{"compound": "monoclinic Ga2O3", "system": "Te_O defect, charge +1, spin 1/2, on the O site with 3 Ga at a mean 1.91 Å, about Cs symmetry, nucleus: Ga with 5 O at 1.90 to 2.14 Å and 1 Te at 2.53 Å, 2.53 Å from the atom with the most spin, mean of 2 alike", "method": "r2SCAN on HSE06 geometries", "remark": "this charge is never the stable one; the isotropic part lacks core polarization; in a test radical the isotropic part was over 25% off the all-electron value", "Fermi contact term for ⁶⁹Ga [MHz]": 21.5, "axial hyperfine coupling constant b of ⁶⁹Ga (with A∥ = a + 2b) [MHz]": 4.09}
{"compound": "wurtzite GaN", "space_group": "P6_3mc, No. 186", "system": "Fe_Ga-B_Ga complex, charge +1, spin 3, about C1 symmetry, nucleus: Ga with 4 N at 1.93 to 1.95 Å, 3.16 Å from the atom with the most spin", "method": "hybrid DFT (HSE06)", "remark": "a state with opposed spins is lower; not HSE06's ground state; the isotropic part lacks core polarization", "Fermi contact term for ⁶⁹Ga [MHz]": -11.2, "axial hyperfine coupling constant b of ⁶⁹Ga (with A∥ = a + 2b) [MHz]": 0.89}
{"compound": "zinc-blende GaAs", "system": "vanadium-on-Ga substitution, charge -1, spin 3/2, about C3v symmetry, nucleus: Ga with 4 As at 2.42 to 2.46 Å, 4.15 Å from the atom with the most spin, mean of 3 alike", "method": "hybrid DFT (HSE06)", "remark": "the isotropic part lacks core polarization", "Fermi contact term for ⁶⁹Ga [MHz]": 66.2, "axial hyperfine coupling constant b of ⁶⁹Ga (with A∥ = a + 2b) [MHz]": 1.37}
{"compound": "cubic GaP", "system": "V_P-Si_Ga complex, charge -1, spin 1/2, about C1 symmetry, nucleus: Ga with 3 P at 2.40 to 2.55 Å and 1 Ga at 2.69 Å, 3.45 Å from the atom with the most spin", "method": "r2SCAN on HSE06 geometries", "remark": "a lower, rearranged state exists; the isotropic part lacks core polarization; in a test radical the isotropic part was over 25% off the all-electron value", "Fermi contact term for ⁶⁹Ga [MHz]": 225, "axial hyperfine coupling constant b of ⁶⁹Ga (with A∥ = a + 2b) [MHz]": 7.50}
{"compound": "4H-SiC", "system": "S_C-Ga_Si complex, 4H polytype, charge 0, spin 1/2, on the hexagonal site of C and the hexagonal site of Si, about C1 symmetry, nucleus: Ga with 3 C at 1.94 to 1.95 Å and 1 S at 2.28 Å, part of the defect, 3.63 Å from the atom with the most spin", "method": "PBEsol on HSE06 geometries", "remark": "may not be the lowest state of this charge; the cell is far too small for this state; sensitive to the k-mesh; rough, as it's sensitive to the k-mesh; the isotropic part lacks core polarization", "Fermi contact term for ⁶⁹Ga [MHz]": 5.83, "axial hyperfine coupling constant b of ⁶⁹Ga (with A∥ = a + 2b) [MHz]": -0.08}